Simulation summary

Q: What does r2SCAN give for V2AuC in P63/mmc?
A: The volume is 12 Å³/atom.

Task: estimate the r2SCAN+rVV10 result for Na<sub>3</sub>GeTe<sub>3</sub> in P2<sub>1</sub>/c, #14.
Answer: bulk modulus 20 GPa